{"compound": "initially unpassivated 4H-SiC(11-20) with 18.6 nm⁻² adsorbed F", "system": "reaction 1/2 F2(g) → F(surface), surface area of 1.07 nm² per cell", "method": "rev-vdW-DF2//r2SCAN+rVV10", "remark": "r2SCAN+rVV10 missed its lab check on metals; a rebuilt layer, which a real surface needn't reach", "average reaction energy from zero to this coverage [eV]": -4.01, "mean energy change of the reaction on going from 14.9 nm⁻² to this coverage [eV]": -3.22}
{"compound": "bare InP(110) following iodine adsorption, 4.1 × 10¹⁴ cm⁻² I added", "system": "reaction I(g) → I(surface), surface area of 1.47 nm² per cell", "method": "RPBE//r2SCAN+rVV10", "remark": "r2SCAN+rVV10 missed its lab check on metals; a rebuilt layer, which a real surface needn't reach", "average reaction energy from zero to this coverage [eV]": -1.90}
{"compound": "rearranged form of bare β-Si3N4(0001), after replacing 2.7 N per nm² by 3 Br each", "system": "reaction N(surface) + 3 HBr(g) → 3 Br(surface) + NH3(g), 1.50 nm² cell", "method": "HSE06//r2SCAN+rVV10", "remark": "not checked against measurements; a rebuilt layer, which a real surface needn't reach; its edge-sharing tetrahedra may be unusually reactive", "average reaction energy from zero to this coverage [eV]": -4.50, "mean energy change of the reaction on going from 2.0 nm⁻² to this coverage [eV]": 2.63}
{"compound": "partially Br-exchanged GaN(10-10) (6.1 OH per nm² replaced by Br), originally with one OH on each top Ga and one H on each top N", "system": "reaction OH(surface) + 1/2 Br2(g) → Br(surface) + 1/2 O2(g) + 1/2 H2(g), surface area of 0.99 nm² per cell", "method": "HSE06//r2SCAN+rVV10", "remark": "not checked against measurements", "average reaction energy from zero to this coverage [eV]": 1.70}
{"compound": "bare AlN(10-10) following chlorine adsorption, 2.2 × 10¹⁴ cm⁻² Cl added", "system": "reaction HCl(g) → Cl(surface) + 1/2 H2(g), surface area of 0.93 nm² per cell", "method": "HSE06//r2SCAN+rVV10", "remark": "not checked against measurements", "average reaction energy from zero to this coverage [eV]": -0.79}
{"compound": "initially bare Ag(111), after adsorbing 6.9 O per nm²", "system": "reaction H2O(g) → O(surface) + H2(g), 0.86 nm² cell", "method": "RPBE//r2SCAN+rVV10", "remark": "r2SCAN+rVV10 missed its lab check; a rebuilt layer, which a real surface needn't reach", "average reaction energy from zero to this coverage [eV]": 2.23}
{"compound": "5.6 HCl/nm² adsorbed on hydroxylated monoclinic ZrO2(001) with an initial bridging-OH coverage of 7.5 nm⁻²", "system": "reaction HCl(g) → HCl(surface, split or whole), surface area of 1.07 nm² per cell", "method": "RPBE//r2SCAN+rVV10", "remark": "not checked against measurements; a rebuilt layer, which a real surface needn't reach", "average reaction energy from zero to this coverage [eV]": -0.48, "mean energy change of the reaction on going from 3.7 nm⁻² to this coverage [eV]": -0.21}
{"compound": "pristine rutile SnO2(110) after adsorption of 3.1 HBr/nm²", "system": "reaction HBr(g) → HBr(surface, split or whole), surface area of 1.29 nm² per cell", "method": "RPBE//r2SCAN+rVV10", "remark": "not checked against measurements; sensitive to the slab's thickness", "average reaction energy from zero to this coverage [eV]": -1.47, "mean energy change of the reaction on going from 2.3 nm⁻² to this coverage [eV]": -1.02}
{"compound": "reconstructed C54 TiSi2(001) slab with 0.6 S per nm² adsorbed", "system": "reaction S(g) → S(surface), surface area of 1.57 nm² per cell", "method": "r2SCAN+rVV10", "remark": "not checked against measurements; a rebuilt layer, which a real surface needn't reach", "average reaction energy from zero to this coverage [eV]": -5.43}
{"compound": "fluorinated anatase TiO2(101) (5.2 nm⁻² terminal F, 5.2 nm⁻² bridging F) after O→F exchange of 0.9 O nm⁻², 2 F per O", "system": "reaction O(surface) + 2 HF(g) → 2 F(surface) + H2O(g), surface area of 1.16 nm² per cell", "method": "RPBE//r2SCAN+rVV10", "remark": "not checked against measurements; a rebuilt layer, which a real surface needn't reach", "average reaction energy from zero to this coverage [eV]": -0.33}
{"compound": "bare HfN(100) following fluorine adsorption, 7.4 × 10¹⁴ cm⁻² F added", "system": "reaction F(g) → F(surface), surface area of 0.81 nm² per cell", "method": "RPBE//r2SCAN+rVV10", "remark": "not checked against measurements; r2SCAN+rVV10's magnetism here may be an artefact", "average reaction energy from zero to this coverage [eV]": -5.73}
{"compound": "OH/H-terminated Ge(100)-(2×1), one OH and one H per dimer with the OH all on one side of the row, with 0.8 OH per nm² replaced by F", "system": "reaction OH(surface) + HF(g) → F(surface) + H2O(g), surface area of 1.28 nm² per cell", "method": "rev-vdW-DF2//r2SCAN+rVV10", "remark": "r2SCAN+rVV10 missed its lab check on metals", "average reaction energy from zero to this coverage [eV]": -0.28}
{"compound": "HBr-covered tetragonal SrTiO3(001), TiO2-terminated, at 0.8 HBr per nm², starting from the bare surface", "system": "reaction HBr(g) → HBr(surface, split or whole), surface area of 1.21 nm² per cell", "method": "r2SCAN+rVV10", "remark": "not checked against measurements", "average reaction energy from zero to this coverage [eV]": -2.00}
{"compound": "Rh(100) + 7.0 Br/nm² (adsorbed on the bare surface)", "system": "reaction Br(g) → Br(surface), surface area of 1.15 nm² per cell", "method": "r2SCAN+rVV10", "remark": "this method missed its lab check; its electronic state is in doubt; r2SCAN+rVV10's magnetism here may be an artefact", "average reaction energy from zero to this coverage [eV]": -3.58}
{"compound": "Ru(10-10) + 1.1 F/nm² (adsorbed on the bare surface)", "system": "reaction F(g) → F(surface), surface area of 0.92 nm² per cell", "method": "rev-vdW-DF2//r2SCAN+rVV10", "remark": "r2SCAN+rVV10 missed its lab check; r2SCAN+rVV10's magnetism here may be an artefact", "average reaction energy from zero to this coverage [eV]": -4.54}
{"compound": "initially bare Si(111), with adatoms and rest atoms (2×2), after adsorbing 5.2 F per nm²", "system": "reaction F(g) → F(surface), 1.53 nm² cell", "method": "r2SCAN+rVV10", "remark": "this method missed its lab check on metals; a rebuilt layer, which a real surface needn't reach", "average reaction energy from zero to this coverage [eV]": -5.65}